Simulation summary

Heusler InPd2Gd, point defect Hf_{Gd}, 1 out of 8 by PET-OMat-S (machine-learned potential) → substitution energy E_sub 0.27 eV
Mo3Te4 (space group R-3), Au substituting for Mo, 1 in 12 by HSE06 hybrid DFT → substitution energy E_sub 1.18 eV
Pd5V (space group Cmmm) by DFT (PBEsol) → near-Fermi-level density of states (DOS, window half-width ≈ 0.2 eV) 1.036 states/eV per atom, electron spin polarization in an energy window around E_F 25.53 %, highest spin moment of any atom 0.567 Bohr magnetons
Ga4InP4As (space group Cm), (010) facet, thickness t = 5.9 Å by HISS+SOC → ionization potential (IP) 5.98 eV